DFT results

Task: estimate the r2SCAN result for Mg$_{\mathrm{C}}$ in diamond (carbon) (total magnetic moment 3 μB for q = +1 and 2 μB for q = 0) (remark: the carrier changes its orbital on the way; such barriers missed their lab check, and real ones can be far lower).
Answer: classical barrier to hole trapping by the defect in charge state 0, from configuration-coordinate curves 1.27 eV

Q: What does HSE06 give for Ir$_{\mathrm{Si}}$ in silicon (total magnetic moment 0 μB for q = +1 and 1 μB for q = 0) (remark: from an extrapolated curve; such barriers missed their lab check, and real ones can be far lower)?
A: The classical thermal barrier for electron capture from the 1D configuration-coordinate model, starting charge state +1 is 0.27 eV.

Q: What does HISS give for N$_{\mathrm{O}}$ in anatase titanium dioxide (I4$_1$/amd) (M$_{tot}$ = 1 μ_B at q = +2, M$_{tot}$ = 0 μ_B at q = +1, metastable state at q = +1) (remark: one charge is never the lowest (negative U); it has rearranged away from the named sites; a lower electronic state was found; one vibration describes it poorly; the host also self-traps holes; such barriers missed their lab check, and real ones can be far lower)?
A: The classical barrier to hole trapping by the defect in charge state +1, from configuration-coordinate curves is 1.22 eV and the Marcus barrier for hole capture in charge state +1 is 0.68 eV.

Q: What does HSE06 give for Ir$_{\mathrm{Zr}}$ in monoclinic zirconium dioxide (P2$_1$/c) (total magnetic moment 1 μB for q = 0 and 0 μB for q = -1) (remark: such barriers missed their lab check, and real ones can be far lower)?
A: The classical thermal barrier for electron capture from the 1D configuration-coordinate model, starting charge state 0 is 1.14 eV and the Marcus barrier height for electron trapping at the defect with charge 0 is 1.07 eV.

Task: estimate the DD-r²SCAN result for N$_{\mathrm{i}}$ in ordered Hf$_{0.5}$Zr$_{0.5}$O$_2$ (Pc) (total magnetic moment 0 μB for q = +1 and 1 μB for q = 0) (remark: a lower electronic state was found; one vibration describes it poorly; from an extrapolated curve; such barriers missed their lab check, and real ones can be far lower).
Answer: classical thermal barrier for electron capture from the 1D configuration-coordinate model, starting charge state +1 0.01 eV

Q: What does DD-r²SCAN give for Y$_{\mathrm{Zr}}$ in zircon-type ZrSiO$_4$ (total magnetic moment 2 μB for q = +1 and 1 μB for q = 0) (remark: the carrier changes its orbital on the way; from an extrapolated curve; such barriers missed their lab check, and real ones can be far lower)?
A: The classical barrier to hole trapping by the defect in charge state 0, from configuration-coordinate curves is 0.06 eV and the Marcus barrier for hole capture in charge state 0 is 0.07 eV.

Task: estimate the DD-r²SCAN result for the H$_{\mathrm{i}}$–N$_{\mathrm{i}}$ complex in gallium nitride (total magnetic moment 1 μB for q = +1 and 0 μB for q = 0) (remark: such barriers missed their lab check, and real ones can be far lower).
Answer: classical thermal barrier for electron capture from the 1D configuration-coordinate model, starting charge state +1 0.37 eV, Marcus barrier height for electron trapping at the defect with charge +1 0.17 eV and Marcus barrier for hole capture in charge state 0 0.33 eV

Q: What does DD-r²SCAN give for the C$_{\mathrm{N}}$–V$_{\mathrm{N}}$ complex in β-silicon nitride (P6$_3$/m) (N sites: CN = 3 to Si, d$_{avg}$ = 1.73 Å, and CN = 3 to Si, d$_{avg}$ = 1.74 Å, M = 0 μB (q = +2), 1 μB (q = +1), metastable at q = +1) (remark: one charge is never the lowest (negative U); from an extrapolated curve; such barriers missed their lab check, and real ones can be far lower)?
A: The classical thermal barrier for electron capture from the 1D configuration-coordinate model, starting charge state +2 is 1.20 eV.